CF3C(O)O(ads) → CF2C(O)O(ads) + F(ads) on Ir(111) at a F precoverage of 7.8 nm⁻², surface cell area 1.03 nm²; rev-vdW-DF2 (remark: this method missed its lab check on clean surfaces' barriers); activation energy from the adsorbed reactant 1.32 eV; E_a,rev (from separately adsorbed products) 0.37 eV; difference in gas-referenced transition-state energy between the covered and clean surfaces (covered − clean) -0.31 eV
Cl loss from SiH3Cl* to give SiH3* and Cl* on the Si-terminated (110) facet of Mo3Si already carrying 7.4 Br adatoms per nm², surface cell area 1.35 nm²; rev-vdW-DF2 (remark: this method missed its lab check on clean surfaces' barriers; the layer rearranges into a higher form than its reference, and a lower one may exist); activation energy from the adsorbed reactant 1.22 eV; transition-state level on the energy profile, with the gas-phase reactant as zero 0.96 eV
the reaction CH3C(CH3)N* → CH3C(CH2)N* + H* on Al/Cu-terminated θ-CuAl2(101); r²SCAN+rVV10//rev-vdW-DF2 (remark: the same calculation in rev-vdW-DF2 missed its lab check); activation energy from the adsorbed reactant 1.10 eV
reaction Ru(CH3NC(CH3)NCH2)(Me-amd)* → Ru(Me-amd)* + CH3NC(CH3)NCH2* on Ru(10-15), Me-amd: N,N'-dimethylacetamidinate; optB88-vdW//rev-vdW-DF2 (remark: the same calculation in rev-vdW-DF2 missed its lab check); activation energy from the adsorbed reactant 0.19 eV
loss of one F atom from adsorbed MoF5 to the Mo(110) surface, leaving MoF4* and F*, at an aluminum precoverage of 14.3 atoms per nm², surface cell area 1.12 nm²; RPBE//rev-vdW-DF2 (remark: an adsorbed state may be short-lived; it may split as it lands; the top lies below the separated reactants or products); activation energy from the adsorbed reactant -0.02 eV
reaction Al(CH3CH(CH2)CH3)2(iPr-amd)* → Al(CH3CH(CH2)CH3)(iPr-amd)* + CH3CH(CH2)CH3* on Al/Cu-terminated η2-CuAl(001) (axes b < c < a), iPr-amd: N,N'-diisopropylacetamidinate; r²SCAN+rVV10//rev-vdW-DF2 (remark: the same calculation in rev-vdW-DF2 missed its lab check); activation energy from the adsorbed reactant 0.15 eV; transition-state level on the energy profile, with the gas-phase reactant as zero -1.29 eV
the reaction cyclo[C(CH3)(NCH3)N(CH3)SiH]* → SiHN(C(CH3)(NCH3))(CH3)* on Ni(111); optB88-vdW//rev-vdW-DF2 (remark: the same calculation in rev-vdW-DF2 missed its lab check); activation energy from the adsorbed reactant 0.24 eV
Al(CH3)Cl_ads → Al(CH3)_ads + Cl_ads on aluminum-terminated NiAl(100); optB88-vdW//rev-vdW-DF2 (remark: the same calculation in rev-vdW-DF2 missed its lab check); activation energy from the adsorbed reactant 0.09 eV
reaction MoCp2* → Mo(Cp)* + (Cp)* on Si-terminated Mo5Si3(110); optB88-vdW//rev-vdW-DF2 (remark: the same calculation in rev-vdW-DF2 missed its lab check; the barrier may be far too high, as the path may not begin at the reactant's lowest pose; the saddle is mainly another motion than the bond's breaking); activation energy from the adsorbed reactant 1.07 eV
dissociation of adsorbed SiH3Cl into SiH3* and Cl* on Si-terminated NiSi2(111) bearing 7.8 CO per nm², surface cell area 1.15 nm²; r²SCAN+rVV10//rev-vdW-DF2 (remark: the same calculation in rev-vdW-DF2 missed its lab check on clean surfaces' barriers; the surface itself rearranges; the layer rearranges into a lower form than its reference; an adsorbed state may be short-lived; the layer has a lower arrangement that the search missed; counts from the reactant's rearranged layer; the top may be too high, as its layer is in a higher form than the reactant's; the layer is metastable); activation energy from the adsorbed reactant 1.32 eV
reaction Zr(CH3CH(CH2)CH3)F3* → Zr(CH3C(CH2)CH3)F3* + H* on Al-terminated D023-ZrAl3(110); optB88-vdW//rev-vdW-DF2 (remark: the same calculation in rev-vdW-DF2 missed its lab check; the barrier may be too low, as DFT didn't follow the whole path); activation energy from the adsorbed reactant 0.38 eV
the reaction SiH4* → SiH3* + H* on Si-terminated CoSi2(111) precovered with 9.9 Cl per nm², 1.12 nm² cell; r²SCAN+rVV10//rev-vdW-DF2 (remark: the same calculation in rev-vdW-DF2 missed its lab check on clean surfaces' barriers; the surface itself rearranges; the layer has a lower arrangement that the search missed; the layer rearranges into a higher form than its reference, and a lower one may exist; may include a further rebuilding of the surface); activation energy from the adsorbed reactant 2.00 eV